First-principles data

Ag3 Se2 in #12; r2SCAN meta-GGA; bare conduction-electron plasma energy Ep 2.95 eV; minimum unscreened ħω_p over polarizations 2.75 eV; lowest plasmon energy 14.03 eV; total solar absorptance of an opaque surface 57 %; visible light transmittance of a 10 nm film 47 %; width of the hyperbolic region 0.00 eV
CaMg3In9 in C2/m; r2SCAN meta-GGA; bare conduction-electron plasma energy Ep 5.99 eV; minimum unscreened ħω_p over polarizations 5.63 eV; lowest plasmon energy 11.11 eV; Q_LSP (−ε′/ε″) at 633 nm 1.2; total solar absorptance of an opaque surface 17 %; visible light transmittance of a 10 nm film 14 %
Ga2 Rh1 Sr1 in #63; r2SCAN meta-GGA; bare conduction-electron plasma energy Ep 4.66 eV; minimum unscreened ħω_p over polarizations 3.12 eV; lowest plasmon energy 12.93 eV; Q_LSP (−ε′/ε″) at 633 nm 0.79; total solar absorptance of an opaque surface 39 %; visible light transmittance of a 10 nm film 44 %
CaPdSi3 in I4mm; r2SCAN meta-GGA; bare conduction-electron plasma energy Ep 5.15 eV; minimum unscreened ħω_p over polarizations 4.05 eV; lowest plasmon energy 16.16 eV; total solar absorptance of an opaque surface 40 %; visible light transmittance of a 10 nm film 31 %; width of the hyperbolic region 0.00 eV
Au3 Ge4 La2 Pt1 in #115; r2SCAN meta-GGA; bare conduction-electron plasma energy Ep 4.40 eV; minimum unscreened ħω_p over polarizations 3.48 eV; lowest plasmon energy 13.13 eV; Q_LSP (−ε′/ε″) at 633 nm 0.08; total solar absorptance of an opaque surface 42 %; visible light transmittance of a 10 nm film 26 %
Ag8 Ga4 Sr1 in #139; r2SCAN meta-GGA; bare conduction-electron plasma energy Ep 5.39 eV; minimum unscreened ħω_p over polarizations 4.88 eV; lowest plasmon energy 8.65 eV; Q_LSP (−ε′/ε″) at 633 nm 0.89; total solar absorptance of an opaque surface 26 %; visible light transmittance of a 10 nm film 23 %
P1 Pt1 S1 in #198; r2SCAN meta-GGA; bare conduction-electron plasma energy Ep 2.66 eV; lowest plasmon energy 21.21 eV; total solar absorptance of an opaque surface 52 %; visible light transmittance of a 10 nm film 57 %; mean imaginary part of the interband dielectric function from 800 to 2500 nm 28
PdCu2Au3In3 in P-62m; r2SCAN meta-GGA; bare conduction-electron plasma energy Ep 6.61 eV; minimum unscreened ħω_p over polarizations 6.52 eV; lowest plasmon energy 10.79 eV; Q_LSP (−ε′/ε″) at 633 nm 1.5; total solar absorptance of an opaque surface 24 %; visible light transmittance of a 10 nm film 33 %
Li2AgPb in F-43m; r2SCAN meta-GGA; bare conduction-electron plasma energy Ep 6.39 eV; lowest plasmon energy 2.12 eV; transparency window width above the plasmon energy 0.00 eV; Q_LSP (−ε′/ε″) at 633 nm 1.5; total solar absorptance of an opaque surface 35 %; visible light transmittance of a 10 nm film 75 %
PtAg2Zn5 in I4/mmm; r2SCAN meta-GGA; bare conduction-electron plasma energy Ep 7.59 eV; minimum unscreened ħω_p over polarizations 6.87 eV; lowest plasmon energy 11.31 eV; Q_LSP (−ε′/ε″) at 633 nm 1.0; total solar absorptance of an opaque surface 23 %; visible light transmittance of a 10 nm film 33 %
Ga1 Ir2 Y4 in #166; r2SCAN meta-GGA; bare conduction-electron plasma energy Ep 3.71 eV; minimum unscreened ħω_p over polarizations 3.65 eV; lowest plasmon energy 12.12 eV; total solar absorptance of an opaque surface 48 %; visible light transmittance of a 10 nm film 36 %; width of the hyperbolic region 0.00 eV
La3 Rh8 Y1 in #160; r2SCAN meta-GGA; bare conduction-electron plasma energy Ep 3.46 eV; minimum unscreened ħω_p over polarizations 3.30 eV; lowest plasmon energy 10.17 eV; Q_LSP (−ε′/ε″) at 633 nm 0.41; total solar absorptance of an opaque surface 36 %; visible light transmittance of a 10 nm film 22 %